Computed values

L12 TiPt3 | r2SCAN | formation enthalpy: -0.9 eV/atom
BiGaO3 (space group Pc) | r2SCAN | formation enthalpy: -1.7 eV/atom
hexagonal YPd2Be3 (space group P6/mmm) | r2SCAN | formation enthalpy: -0.5 eV/atom
NiAs-type beryllium telluride (space group P6_3/mmc) | r2SCAN | cell volume per atom: 19 Å3/atom
rhombohedral NHF6 (space group R3m) | r2SCAN+rVV10 | net spin moment: 0.0 Bohr magnetons per atom
trigonal Zr6Ti4Sb7 (space group P-31m) | r2SCAN | transport spin polarisation Pt (negative for minority spin): 4 % | lowest plasma frequency ωp along any direction: 2.03 eV | maximum plasma frequency over all directions: 2.20 eV | ρλ product: 27.9 10⁻¹⁶ Ω m² | ρ × λ (best axis): 26.1 10⁻¹⁶ Ω m² | (ρλ)_max (worst axis): 28.9 10⁻¹⁶ Ω m²
orthorhombic SrPbCl4 (space group Pmn2_1) | r2SCAN, of the electrons alone | birefringence δ: 0.026 | refraction index: 1.964
rhombohedral RbGaBr3 (space group R-3) | r2SCAN+rVV10 | ρ: 3.52 g/cm³ | energy of cohesion: 3.02 eV/atom
orthorhombic Li2MnBr4 (space group Cmmm) | r2SCAN+U+rVV10, averaged at 300 K | mean hole effective mass mh*: 1.62 m_0
orthorhombic bismuth orthotantalate | r2SCAN | ε∞: 5.35 | frequency of the lowest Γ-point optical mode: 29 cm⁻¹ | maximum phonon frequency ω_max at Γ (with NAC): 902 cm⁻¹ | mean wavenumber of the polar vibrational modes: 53 cm⁻¹
tetragonal ThSnPo (space group I4/mmm) | isotropic Eliashberg theory in PBEsol | superconducting Tc within the isotropic approximation to Eliashberg theory: 0.0 K
tetragonal OsBeSi (space group P4/nmm) | r2SCAN | net spin moment: 0.0 Bohr magnetons per atom